{"formula": "LaOBr on BiBrTe", "xc": "r2SCAN+rVV10 with HSE06 band edges", "remark": "this method failed a lab check: barrier for holes", "valence band offset ΔEv (positive if lower in LaOBr) [eV]": 2.02}
{"formula": "SnSe/Bi2Te2Se heterobilayer", "xc": "r2SCAN+rVV10 with HSE06 band edges", "remark": "unreliable, as it has next to no gap; this method failed a lab check: barrier for holes", "valence band offset ΔEv (positive if lower in SnSe) [eV]": -0.866}
{"formula": "ZrSe3/HfNBr heterobilayer", "xc": "r2SCAN+rVV10 with HSE06 band edges", "remark": "this method failed a lab check: barrier for holes", "valence band offset ΔEv (positive if lower in ZrSe3) [eV]": -1.21}
{"formula": "HfS2 on HfSe2", "xc": "r2SCAN+rVV10 with HSE06 band edges", "remark": "this method failed a lab check: barrier for holes", "valence band offset ΔEv (positive if lower in HfS2) [eV]": 0.994}
{"formula": "PtS2/PdS2 heterobilayer", "xc": "r2SCAN+rVV10 with HSE06 band edges", "remark": "this method failed a lab check: barrier for holes", "valence band offset ΔEv (positive if lower in PtS2) [eV]": 0.596}
{"formula": "SnO on Mo0.75W0.25Se2", "xc": "r2SCAN+rVV10 with HSE06 band edges", "remark": "this method failed a lab check: barrier for holes", "valence band offset ΔEv (positive if lower in SnO) [eV]": 0.648}
{"formula": "HfSeS/MoTeS heterobilayer", "xc": "r2SCAN+rVV10 with HSE06 band edges", "remark": "this method failed a lab check: barrier for holes", "valence band offset ΔEv (positive if lower in HfSeS) [eV]": -0.0951}
{"formula": "BiOI/MoSeS heterobilayer", "xc": "r2SCAN+rVV10 with HSE06 band edges", "remark": "this method failed a lab check: barrier for holes", "valence band offset ΔEv (positive if lower in BiOI) [eV]": 0.590}
{"formula": "MoxW1−xS2 (x = 0.75)/WSe2 heterobilayer", "xc": "r2SCAN+rVV10 with HSE06 band edges", "remark": "this method failed a lab check: barrier for holes", "valence band offset ΔEv (positive if lower in Mo0.75W0.25S2) [eV]": 0.901}
{"formula": "PbO/MoSe2 heterobilayer", "xc": "r2SCAN+rVV10 with HSE06 band edges", "remark": "this method failed a lab check: barrier for holes", "valence band offset ΔEv (positive if lower in PbO) [eV]": -0.0865}
{"formula": "BiOI/GaS heterobilayer", "xc": "r2SCAN+rVV10 with HSE06 band edges", "remark": "this method failed a lab check: barrier for holes", "valence band offset ΔEv (positive if lower in BiOI) [eV]": -0.0339}
{"formula": "MoxW1−xS2 (x = 0.25)/ZrSe2 heterobilayer", "xc": "r2SCAN+rVV10 with HSE06 band edges", "remark": "this method failed a lab check: barrier for holes", "valence band offset ΔEv (positive if lower in Mo0.25W0.75S2) [eV]": -0.0144}
{"formula": "GaSe on HfSe2", "xc": "r2SCAN+rVV10 with HSE06 band edges", "remark": "this method failed a lab check: barrier for holes", "valence band offset ΔEv (positive if lower in GaSe) [eV]": 0.480}
{"formula": "BiOBr/PtTeS heterobilayer", "xc": "r2SCAN+rVV10 with HSE06 band edges", "remark": "this method failed a lab check: barrier for holes", "valence band offset ΔEv (positive if lower in BiOBr) [eV]": 1.43}
{"formula": "MgBr2/SnS2 heterobilayer", "xc": "r2SCAN+rVV10 with HSE06 band edges", "remark": "this method failed a lab check: barrier for holes", "valence band offset ΔEv (positive if lower in MgBr2) [eV]": 0.680}
{"formula": "MoxW1−xS2 (x = 0.75)/MgAl2S4 heterobilayer", "xc": "r2SCAN+rVV10 with HSE06 band edges", "remark": "this method failed a lab check: barrier for holes", "valence band offset ΔEv (positive if lower in Mo0.75W0.25S2) [eV]": 0.179}